{"compound": "ZrSe2Br2", "space_group": "C2/m", "system": "Te substituting for Br, 1 in 12", "method": "LDA", "computed gap between filled and empty levels [eV]": 0.242}
{"compound": "GaAl3AsP2Bi", "space_group": "Cm", "method": "PBEsol", "shear modulus (Hill average) [GPa]": 36.07, "Young's modulus (Hill average) [GPa]": 91.95, "highest zone-centre vibration of the computed cell [cm⁻¹]": 393.0, "energy of mixing from GaAl3P3Bi and GaAl3As3Bi in the R3m structure [meV/atom]": 2.427, "Poisson's ratio (Hill average)": 0.275, "longitudinal speed of sound in a polycrystal [km/s]": 5.140}
{"compound": "monoclinic LaZn5Ga7", "space_group": "C2, monoclinic", "system": "point defect Va_Ga× (next to 5 Ga, 2 La and 5 Zn), 26 atoms per supercell", "method": "r²SCAN", "density of states within about 0.4 eV of the Fermi level [states/eV per atom]": 0.323}
{"compound": "OsO2BrCl", "space_group": "Fmm2", "method": "MS-PBEl", "remark": "doubtful: the average over energy may be far from the value at the Fermi level itself, and can even change the other way", "density of states within about 0.4 eV of the Fermi level [states/eV per atom]": 0.650}
{"compound": "orthorhombic Ga4As3Sb", "space_group": "Pmm2, orthorhombic", "system": "point defect Se_As (site 1 of 2), 1 of 12 replaced", "method": "r²SCAN", "remark": "doubtful", "substitution energy [eV]": 0.5}
{"compound": "CrIn2Se4", "space_group": "Imma", "system": "neutral In-on-Se antisite (next to 2 Cr and 2 In), 28-atom cell, from the pure elements", "method": "r²SCAN", "formation energy [eV]": 2.1}
{"compound": "tetragonal Sr2Zn4InAl3", "space_group": "P-4m2, tetragonal", "method": "HISS", "density of states within about 0.4 eV of the Fermi level [states/eV per atom]": 0.312}
{"compound": "A15 Ti3Au", "system": "point defect Pb_Ti, 1 of 24 replaced", "method": "PBEsol", "density of states within about 0.4 eV of the Fermi level [states/eV per atom]": 1.086}
{"compound": "Cd3Hg2S4Te", "space_group": "Imm2", "system": "neutral Te-on-Hg antisite (next to 4 S), 30-atom cell", "method": "r2SCAN+D3(BJ)", "net spin moment of the cell [μB]": 2, "largest spin moment on one atom [μB]": 0.687}
{"compound": "trigonal NiCu5(11-20) surface", "space_group": "P-3m1, trigonal", "system": "3.8 Å thick layer", "method": "WC", "remark": "doubtful: it includes the strain energy of another functional's geometry", "surface energy [J/m2]": 2.4}
{"compound": "orthorhombic Ga4TeSe3", "space_group": "Pmn21, orthorhombic", "system": "point defect Br_Te, 1 of 4 replaced", "method": "HSE06+D3(BJ)", "computed gap between filled and empty levels [eV]": 0.000}
{"compound": "trigonal niobium subcarbide (Nb2C)", "space_group": "P-3m1, trigonal", "system": "(10-10) face, 8.1 Å thick layer", "method": "PBEsol", "mean distance to the nearest neighbour [Å]": 2.136, "distance between the film's outermost nuclei [Å]": 6.673, "shortest distance between two atoms [Å]": 2.087}
{"compound": "In2GaAl5N8", "space_group": "Cm", "method": "r²SCAN", "lattice constant a [Å]": 11.85, "lattice constant b [Å]": 3.209, "lattice constant c [Å]": 11.21}
{"compound": "trigonal CsSnSb", "space_group": "P3m1, trigonal", "system": "point defect Se_Sb, 1 of 9 replaced", "method": "LDA", "remark": "doubtful", "net spin moment of the cell [μB]": 0.037, "largest spin moment on one atom [μB]": 0.006}
{"compound": "cubic La5Ru3Al2", "space_group": "I213, cubic", "system": "point defect Va_La× (16-fold site), 40-atom cell, μi = μi(pure element)", "method": "HSE06", "remark": "doubtful: it includes the strain energy of another functional's geometry", "formation energy [eV]": 3.1}
{"compound": "WNi7", "space_group": "P-6m2", "method": "HISS", "remark": "doubtful: the average over energy may be far from the value at the Fermi level itself, and can even change the other way", "density of states within about 0.4 eV of the Fermi level [states/eV per atom]": 0.483}
{"compound": "tetragonal BaSr2In3", "space_group": "P4/mmm, tetragonal", "method": "r²SCAN", "density of states within about 0.2 eV of the Fermi level [states/eV per atom]": 0.614}
{"compound": "enargite-type copper selenophosphate", "system": "point defect Pb_Cu (site 1 of 2), 1 of 12 replaced", "method": "r²SCAN", "substitution energy [eV]": 0.8}
{"compound": "MgGaAs", "space_group": "C2", "system": "(001) surface, 22.5 Å film", "method": "MACE-MPA-0 (machine-learned potential)", "remark": "doubtful", "surface energy [J/m2]": 0.4}
{"compound": "A15 Mo3Ge", "space_group": "Pm-3n", "system": "Nb substituting for Mo, 1 in 24", "method": "r2SCAN+SOC", "density of states within about 0.4 eV of the Fermi level [states/eV per atom]": 0.477}
{"compound": "trigonal SrMg2P2O8(10-11) surface", "space_group": "P-3, trigonal", "system": "7.8 Å thick layer", "method": "r2SCAN+rVV10", "surface energy [J/m2]": 0.6}
{"compound": "tetragonal Fe2AlSi", "space_group": "P4/mmm, tetragonal", "method": "MACE-MPA-0 (machine-learned potential)", "elastic constant C44 [GPa]": 149.2, "Poisson's ratio (Hill average)": 0.260, "longitudinal speed of sound in a polycrystal [km/s]": 7.901, "transverse speed of sound in a polycrystal [km/s]": 4.502, "elastic Debye temperature [K]": 672.9}
{"compound": "orthorhombic MnNiGe", "space_group": "Pnma", "system": "neutral Ge-on-Mn antisite, 24-atom cell", "method": "PBEsol", "density of states within about 0.4 eV of the Fermi level [states/eV per atom]": 0.578, "spin polarisation near the Fermi level [%]": -30.22, "net spin moment of the cell [μB]": 19.49, "largest spin moment on one atom [μB]": 2.849}
{"compound": "tetragonal Sc5RuAu4", "space_group": "P4/mmm, tetragonal", "method": "PBEsol", "volume [Å³/atom]": 18}
{"compound": "V2Ni10AsP", "space_group": "I4/mmm", "method": "HSE12", "density of states within about 0.4 eV of the Fermi level [states/eV per atom]": 0.202, "spin polarisation near the Fermi level [%]": 37.18, "largest spin moment on one atom [μB]": 1.683}
{"compound": "AgBrCl", "system": "point defect Va_Ag× in a sheet, 36 atoms per supercell", "method": "HSEsol", "remark": "doubtful: the run may have ended in a false, metastable or unconverged electronic or spin state", "work function [eV]": 6.7}
{"compound": "PuRu", "space_group": "Pm-3m", "system": "(110) surface, 7.0 Å film", "method": "r²SCAN", "remark": "doubtful", "work function [eV]": 3.2}
{"compound": "Ca2PbSnO6", "system": "(010)-cut slab, thickness ≈ 12 Å, indices referred to the ordered cell, Se substituted for the outermost O", "method": "PBEsol", "mean distance to the nearest neighbour [Å]": 2.127, "height between the outermost atoms [Å]": 12.74, "distance from a replaced site to the nearest atom of the rest of the film [Å]": 2.552}
{"compound": "orthorhombic AgSn4", "space_group": "Ccce, orthorhombic", "method": "HSE06", "volume [Å³/atom]": 26}
{"compound": "Cr2NiB2", "space_group": "Immm", "system": "(010) surface, 10.8 Å film", "method": "PBEsol", "surface energy [J/m2]": 3.7}
{"compound": "rhombohedral WSn3S4Se4", "space_group": "R3m, rhombohedral", "system": "point defect P_S (next to 3 Sn), 1 of 8 replaced", "method": "r²SCAN", "remark": "doubtful: the average over energy may be far from the value at the Fermi level itself, and can even change the other way", "density of states within about 0.4 eV of the Fermi level [states/eV per atom]": 0.413}
{"compound": "tetragonal Cs2CuAuCl6(100) surface", "space_group": "I4/mmm, tetragonal", "system": "14.2 Å thick layer", "method": "PBEsol", "computed band gap [eV]": 0.7}